Q: What does r2SCAN+rVV10 give for a neutral Rh-on-Ti antisite defect (Rh_Ti) in Mg-Ti-Rh compound MgTi2Rh3 in P4/mmm (24-atom host supercell, chemical potentials taken from the elemental phases) (remark: doubtful: it includes the strain energy of another functional's geometry)?
A: The energy of formation is 1.56 eV.

Q: What does HSE06 give for a neutral As-on-Bi antisite defect (As_Bi) in strontium bismuth arsenide SrBiAs in Cmcm (30-atom host supercell, chemical potentials taken from the elemental phases) (remark: doubtful: it includes the strain energy of another functional's geometry)?
A: The energy of formation is -0.03 eV.

Task: estimate the rev-vdW-DF2 result for a neutral Al-on-In antisite (site 5 of 5) in In5AlP5As in Pm (24-atom cell, from the pure elements) (remark: doubtful: it includes the strain energy of another functional's geometry).
Answer: energy of formation -0.88 eV

Task: estimate the SevenNet-l3i5 (machine-learned potential) result for neutral interstitial F (F_i) in lanthanum niobium oxide La2NbO5 in I4/m (32-atom host supercell, chemical potentials taken from the elemental phases).
Answer: energy of formation -2.11 eV

Task: estimate the SevenNet-l3i5 (machine-learned potential) result for neutral interstitial P (P_i) in In2AlPAs2 in P-3m1 (24-atom host supercell, chemical potentials taken from the elemental phases).
Answer: energy of formation 0.61 eV

Q: What does r2SCAN+D3(BJ) give for a neutral Sr vacancy defect (Vac_Sr) (7-fold site) in Sr-Au-Sn compound Sr3AuSn3 in P-1 (28-atom host supercell, chemical potentials taken from the elemental phases)?
A: The energy of formation is 2.96 eV.

Task: estimate the LDA result for a neutral In-on-Ga antisite defect (In_Ga) (site 2 of 2) in indium gallium aluminum nitride InGa3Al2N6 in C222 (24-atom host supercell, chemical potentials taken from the elemental phases) (remark: doubtful: it includes the strain energy of another functional's geometry).
Answer: energy of formation 1.43 eV

Q: What does SevenNet-0 (machine-learned potential) give for a neutral Pd vacancy (next to 1 Au and 11 Pd) in Pd4Au in Immm (35-atom cell, Pd-rich)?
A: The energy of formation is 1.08 eV.

Task: estimate the PBEsol result for a neutral W vacancy defect (Vac_W) in Nb-W-Al compound Nb6WAl in Pm-3 (32-atom host supercell, chemical potentials taken from the elemental phases).
Answer: energy of formation 3.18 eV

Task: estimate the HSE06 result for a neutral F vacancy defect (Vac_F) in NaAlAsO4F in C2/c (32-atom host supercell, chemical potentials taken from the elemental phases) (remark: doubtful: it includes the strain energy of another functional's geometry).
Answer: energy of formation 6.79 eV

Task: estimate the rev-vdW-DF2 result for a neutral As vacancy defect (Vac_As) (site 4 of 6) in ordered InP0.125As0.75Sb0.125 in Cm (32-atom host supercell, chemical potentials taken from the elemental phases) (remark: doubtful: it includes the strain energy of another functional's geometry).
Answer: energy of formation 1.69 eV

Task: estimate the vdW-DF3-opt1 result for a neutral Ni-on-Se antisite defect (Ni_Se) in a sheet of NiSe2 (nickel diselenide) (Se-rich case, periodic cell with 36 atoms) (remark: doubtful: it includes the strain energy of another functional's geometry).
Answer: energy of formation 2.14 eV

Q: What does r2SCAN give for a neutral O vacancy in SrZnO2 in P3121 (36-atom cell, from the pure elements)?
A: The energy of formation is 4.60 eV.

Q: What does PBEsol give for neutral interstitial H (H_i) in Ta-Rh-Ni compound TaRh2Ni in P4/mmm (32-atom host supercell, chemical potentials taken from the elemental phases)?
A: The energy of formation is -0.28 eV.

Q: What does BEEF-vdW give for a neutral Cu vacancy defect (Vac_Cu) (next to 1 Au and 11 Cu) in Au-Cu compound AuCu4 in Immm (Cu-rich case, periodic cell with 35 atoms) (remark: doubtful: it includes the strain energy of another functional's geometry)?
A: The energy of formation is 0.82 eV.

Q: What does r2SCAN give for a neutral Ni-on-Al antisite defect (Ni_Al) in Ni-Cu-Al compound Ni3Cu2Al in P-3 (36-atom host supercell, chemical potentials taken from the elemental phases)?
A: The energy of formation is 1.80 eV.

Q: What does PET-MAD-S 1.6 (machine-learned potential) give for a neutral Al-on-As antisite (site 1 of 2) in In2Al2NAs3 in Amm2 (32-atom cell, from the pure elements)?
A: The energy of formation is 2.13 eV.

Q: What does SevenNet-0 (machine-learned potential) give for a neutral K vacancy defect (Vac_K) in potassium indium telluride KInTe2 in I4/mcm (32-atom host supercell, chemical potentials taken from the elemental phases)?
A: The energy of formation is 1.85 eV.

Task: estimate the r2SCAN+SOC result for a neutral Pd vacancy in Ti6PdIn in Pm-3 (32-atom cell, from the pure elements).
Answer: energy of formation 4.37 eV

Task: estimate the HSE06 result for a neutral Co vacancy defect (Vac_Co) in Zr-Co-Ga compound Zr4CoGa in P4/mcc (24-atom host supercell, chemical potentials taken from the elemental phases) (remark: doubtful: it includes the strain energy of another functional's geometry).
Answer: energy of formation 1.53 eV

Q: What does PBEsol give for a neutral Hf-on-Ti antisite defect (Hf_Ti) in magnesium hafnium titanium oxide MgHfTi2O7 in C2 (33-atom host supercell, chemical potentials taken from the elemental phases)?
A: The energy of formation is -0.41 eV.

Q: What does LDA give for a neutral Sc-on-Ba antisite defect (Sc_Ba) in barium scandium phosphide BaScP in P4/nmm (24-atom host supercell, chemical potentials taken from the elemental phases) (remark: doubtful: it includes the strain energy of another functional's geometry)?
A: The energy of formation is 1.52 eV.

Task: estimate the LDA result for a neutral Sr vacancy defect (Vac_Sr) (site 2 of 2) in Sr-Cu compound SrCu in Pnma (Sr-rich case, periodic cell with 32 atoms) (remark: doubtful: it includes the strain energy of another functional's geometry).
Answer: energy of formation 2.77 eV

Q: What does r2SCAN+rVV10+SOC give for a neutral Te-on-Pb antisite defect (Te_Pb) in Pb2CdSeTe2 in P-3m1 (24-atom host supercell, chemical potentials taken from the elemental phases) (remark: doubtful: it includes the strain energy of another functional's geometry)?
A: The energy of formation is 1.39 eV.